1. layered Cs3Sb2I9: GGA-PBEsol theoretical band gap 1.24 eV; vs experiment: band gap 2.04 eV (2D layered, approximate)
2. NbMo2S3Se3 [P3m1, #156], neutral molybdenum antisite on the niobium site (Mo_Nb), cell size N_atoms = 36: PBE+D3(BJ) mean outward shift of the defect site's first shell of neighbours -0.034 Å, largest shift of a host atom 0.042 Å
3. Al6AsP2Sb3 [Cm, #8]: PET-OMAD-S (machine-learned potential) volume 24.9 Å³ per atom
4. TaMoN2 [P3, #143], tin dopant on a molybdenum site (Sn_Mo) (site 2 of 3), 1 in every 9 substituted: PET-OMat-S (machine-learned potential) substitution energy 3.50 eV
5. hcp Co (10-10), film thickness 13.0 Å: GGA-PBE mean distance to the nearest neighbour 2.453 Å, distance between the film's outermost nuclei 11.36 Å, shortest distance between two atoms 2.425 Å
6. Y2C electride (11-20), film thickness 3.6 Å: LDA density of states within about 0.2 eV of the Fermi level 0.962 states/eV per atom
7. Pd3PtGe4 [Pm, #6]: SevenNet-l3i5 (machine-learned potential) formation energy -0.47 eV per atom
8. Ga2AlAsSb2 [P3m1], Sn substituting for Al, 1 in 4: vdW-DF (remark: doubtful: it includes the strain energy of another functional's geometry) substitution energy 1.22 eV